DFT results

Task: estimate the RPBE ΔSCF on r2SCAN+rVV10 geometries result for a surface O atom (bonded to Ir, and to W of the adsorbate; 0.8 Å above the adsorbate-free surface's top heavy atom) beside reacted WCl6 (split into Cl5W (on Ir and O) and Cl (on Ir)) on p(2×2)-O/Ir(111) (0.25 ML, fcc hollow) (coverage 0.98 per nm²) (remark: its lab check passed, but had no case like this; other products may be lower).
Answer: O 1s core-level binding energy relative to EF (calibrated against one experimental peak) 530.64 eV

Q: What does PBEsol ΔSCF on r2SCAN+rVV10 geometries give for an O atom (bonded to C, and to Si of the surface) of intact adsorbed acetylacetone (enol) on pristine p(2×2)-reconstructed Si(100) with buckled dimers (coverage 0.85 per nm²) (remark: at best metastable, as a reacted form is lower)?
A: The BE(O 1s) relative to E_vac of the surface prior to adsorption (single-line experimental calibration) is 537.00 eV.

Task: estimate the r2SCAN ΔSCF on r2SCAN+rVV10 geometries result for a surface O atom (bonded to Si, and to Ga of the adsorbate; accepting an H bond from O; 0.4 Å below the adsorbate-free surface's top heavy atom) beside reacted Ga(NMe2)3 (turned into C6H19GaN3 (with H from the slab, on O)) on α-cristobalite SiO2(101) surface with 4.9 single silanol groups per nm² (coverage 0.61 per nm²) (remark: its lab check passed, but had no case like this; other products may be lower).
Answer: BE(O 1s) relative to E_vac of the surface prior to adsorption (single-line experimental calibration) 536.87 eV, O 1s BE shift from the substrate signal -1.10 eV, initial-state term of ΔEB(O 1s) relative to the substrate line -0.53 eV and relaxation contribution to the O 1s chemical shift with respect to the substrate peak -0.57 eV

Task: estimate the r2SCAN ΔSCF on r2SCAN+rVV10 geometries result for a surface O atom (bonded to 3 Al; 2.8 Å below the surface's top heavy atom; O-Al 1.74 to 1.84 Å; one of 3 alike) of amorphous Al2O3 with 7.2 OH groups/nm² (remark: one small patch, and a learned potential made the glass; the surface is metastable, as it has a lower form).
Answer: O 1s XPS binding energy on the vacuum scale with single-line experimental calibration 535.97 eV, O 1s BE shift from the substrate signal -0.06 eV, initial-state term of ΔEB(O 1s) relative to the substrate line -0.41 eV and relaxation contribution to the O 1s chemical shift with respect to the substrate peak 0.35 eV

Task: estimate the r2SCAN ΔSCF on r2SCAN+rVV10 geometries result for a surface O atom (bonded to 3 Ru, and to Mo of the adsorbate; 0.4 Å above the adsorbate-free surface's top heavy atom) beside the adsorbed product of the step MoO2Cl2 → MoO2Cl* + Cl* on Ru(0001) with a quarter monolayer of atomic oxygen adsorbed at hcp hollows in a (2×2) arrangement (coverage 0.99 per nm²) (remark: its lab check passed, but had no case like this; the product may have lower forms).
Answer: O 1s core-level binding energy relative to EF (calibrated against one experimental peak) 530.44 eV

Task: estimate the r2SCAN ΔSCF on r2SCAN+rVV10 geometries result for an O atom (bonded to C and In) of gaseous isopropoxodimethylindium (InMe2(OiPr)) (isolated molecule) (remark: its lab check passed, but lacked some of these elements).
Answer: O 1s XPS binding energy on the vacuum scale with single-line experimental calibration 535.75 eV, O 1s chemical shift referenced to the oxygen atom bonded to 2 H in the free H2O molecule -4.15 eV, O 1s initial-state shift vs. O bound to 2 H in H2O(g) -1.48 eV and final-state effect on the O 1s core-electron binding energy shift from O bonded to 2 H in gaseous H2O -2.67 eV

Q: What does PBEsol ΔSCF on r2SCAN+rVV10 geometries give for an O atom (in HMoO3; bonded to Mo; accepting an H bond from O) of the adsorbed product of the step O-MoO2Cl* + H2O → O-MoO2(OH)* + HCl (earlier: MoO2Cl2 binds at O-H and loses Cl as HCl) on amorphous InGaZnO4 with 6.9 OH groups/nm² (coverage 0.86 per nm²) (remark: its lab check passed, but had no case like this; one small patch, and a learned potential made the glass; the surface is metastable, as it has a lower form; the product may have lower forms)?
A: The BE(O 1s) relative to E_vac of the surface prior to adsorption (single-line experimental calibration) is 536.03 eV and the O 1s BE shift from the substrate signal is 1.39 eV.

Q: What does PBEsol ΔSCF on r2SCAN+rVV10 geometries give for a surface O atom (bonded to 3 Hf, and to Ru of the adsorbate; 1.3 Å below the adsorbate-free surface's top heavy atom) beside intact adsorbed RuO4 on hydroxylated monoclinic HfO2(-111), with 2.3 terminal OH and 2.3 bridging OH per nm² (coverage 0.76 per nm²) (remark: its lab check passed, but had no case like this)?
A: The BE(O 1s) relative to E_vac of the surface prior to adsorption (single-line experimental calibration) is 535.29 eV and the O 1s BE shift from the substrate signal is -0.06 eV.

Q: What does PBEsol ΔSCF on r2SCAN+rVV10 geometries give for an O atom (bonded to C and Al, and to 2 Mo of the surface) of intact adsorbed AlMe2(OiPr) on Mo(110), with half a layer of O in threefold hollows (2×1) (coverage 0.89 per nm²) (remark: its lab check passed, but had no case like this; at best metastable, as a reacted form is lower)?
A: The O 1s core-level binding energy relative to EF (calibrated against one experimental peak) is 531.84 eV.

Q: What does PBEsol ΔSCF on r2SCAN+rVV10 geometries give for a surface O atom (bonded to 2 La, and to Hf of the adsorbate; 0.2 Å below the adsorbate-free surface's top heavy atom; one of 2 alike) beside the adsorbed product of the step O-H* + O-Hf(NEtMe)3* → (O)2Hf(NEtMe)2* + HNEtMe (earlier: Hf(NEtMe)4 binds at O-H and loses NEtMe as HNEtMe) on hydroxylated (0001) surface of hexagonal La2O3 with 10.0 OH groups per nm² (coverage 0.83 per nm²) (remark: its lab check passed, but had no case like this; one of several forms of this termination; the surface is metastable, as it has a lower form; the product may have lower forms; a little less sure, as it converged slowly)?
A: The BE(O 1s) relative to E_vac of the surface prior to adsorption (single-line experimental calibration) is 532.69 eV.

Task: estimate the LAK ΔSCF on r2SCAN geometries result for an O atom (bonded to 2 Ti at 1.80 to 2.65 Å and 1 Hf at 1.96 Å; bonded to the added Ti; 1.8 Å into the monoclinic HfO2(010) from the electrode's outer plane) at Ti on Hf's site (3.2 Å into the monoclinic HfO2(010) from the electrode's outer plane) in a stack of TiN(001)/m-HfO2(010)/TiN(001) (+3.7 O/nm²) (remark: atoms' shifts narrowly missed their lab check; one small model of the interface; the oxide's binding energies are probably too high).
Answer: O 1s core-level binding energy referenced to EF and calibrated against one experimental peak 529.84 eV

Q: What does HSE06 ΔSCF on r2SCAN+rVV10 geometries give for a surface O atom (bonded to H and Ti, and to Ti of the adsorbate; 0.5 Å above the adsorbate-free surface's top heavy atom) beside the adsorbed product of the step O-TiCl3* + H2O → O-TiCl2(OH)* + HCl (earlier: TiCl4 binds at O-H and loses Cl as HCl) on hydroxylated anatase TiO2(001) slab with 4.7 terminally bound OH per nm² of surface (coverage 0.78 per nm²) (remark: its lab check passed, but had no case like this; the real surface's full reconstruction is left out; the product may have lower forms)?
A: The BE(O 1s) relative to E_vac of the surface prior to adsorption (single-line experimental calibration) is 537.73 eV and the O 1s BE shift from the substrate signal is 1.97 eV.

Task: estimate the PBEsol ΔSCF on r2SCAN+rVV10 geometries result for a surface O atom (bonded to H and 3 Zn; donating an H bond to O; 1.6 Å below the surface's top heavy atom; one of 4 alike) of hydroxylated wurtzite ZnO(10-10), with 3.0 terminal OH, 3.0 bridging OH and 3.0 H2O per nm².
Answer: O 1s XPS binding energy on the vacuum scale with single-line experimental calibration 536.55 eV and O 1s BE shift from the substrate signal 1.51 eV

Task: estimate the PBEsol ΔSCF on r2SCAN+rVV10 geometries result for an O atom (in C2F3O2; bonded to C, and to Zr of the surface) of reacted CF3COOH (split into C2F3O2 (on Zr) and H (on O)) on hydroxylated m-ZrO2(-111) slab with 4.5 bridge-bonded OH per nm² of surface (coverage 0.75 per nm²) (remark: its lab check passed, but had no case like this; other products may be lower).
Answer: BE(O 1s) relative to E_vac of the surface prior to adsorption (single-line experimental calibration) 537.09 eV and O 1s BE shift from the substrate signal 2.26 eV

Task: estimate the RPBE ΔSCF on r2SCAN+rVV10 geometries result for an O atom (bonded to C) of intact adsorbed CO2 on bare NiSi(010), in the setting Pnma, whose b is the shortest axis (coverage 0.89 per nm²) (remark: its lab check passed, but had no case like this; the thin slab distorts; the surface is metastable, as it has a lower form).
Answer: O 1s core-level binding energy relative to EF (calibrated against one experimental peak) 530.58 eV

Task: estimate the HSE06 ΔSCF on r2SCAN+rVV10 geometries result for a surface O atom (bonded to 4 Y; 1.9 Å below the surface's top heavy atom; one of 14 alike) of fluorinated bixbyite Y2O3(111) at a coverage of 9.3 F atoms nm⁻² (remark: its lab check passed, but had no case like this; one of several forms of this termination).
Answer: O 1s XPS binding energy on the vacuum scale with single-line experimental calibration 534.07 eV and O 1s BE shift from the substrate signal 0.28 eV